Simulation summary

Compound, System, Theory, Remark, Result
α-cristobalite SiO₂(101) with a surface NH₂ density of 4.9 nm⁻², "band of the N-C stretch of CH2 bonded to C and N (mixed with the N-C stretch of CH3 bonded to N; skeletal bend at Hf bonded to five N; 2 modes per cell) at the reacting site after the step N-H* + Hf(NEtMe)4 → N-Hf(NEtMe)3* + HNEtMe, computational cell 1.6 nm² in area", r2SCAN+rVV10, such values missed their lab check in r2SCAN+rVV10; one of several forms of this termination; the product may have lower forms, lowest harmonic normal-mode frequency within the band 1169 1/cm; upper end of the band's harmonic frequency range 1180 1/cm; band position in the harmonic approximation with the electric vector perpendicular to the surface 1170 1/cm; harmonic frequency for in-plane polarization 1175 1/cm
"H-saturated Si(100)-2×1 (two H per dimer, one on each Si)", "band of the antisymmetric C-H stretch of CH3 bonded to Al (4 modes per cell) at the reacting site after the step Si-H* + AlMe3 → Si-AlMe2* + CH4, computational cell 1.2 nm² in area", r2SCAN+rVV10, the product may have lower forms, lowest harmonic normal-mode frequency within the band 3064 1/cm; upper end of the band's harmonic frequency range 3094 1/cm; band position in the harmonic approximation with the electric vector perpendicular to the surface 3091 1/cm; harmonic frequency for in-plane polarization 3071 1/cm
"α-Al₂O₃(0001) (hydroxylated, bridging OH: 15.3 nm⁻²)", "band of the antisymmetric deformation of CH3 bonded to C (mixed with the antisymmetric deformation of CH3 bonded to O; 4 modes per cell) at the reacting site after the step O-H* + Hf(MeCp)2Me(OMe) → O-Hf(MeCp)2(OMe)* + CH4, computational cell 1.4 nm² in area", r2SCAN+rVV10, such values missed their lab check in r2SCAN+rVV10; the product may have lower forms, lowest harmonic normal-mode frequency within the band 1465 1/cm; upper end of the band's harmonic frequency range 1505 1/cm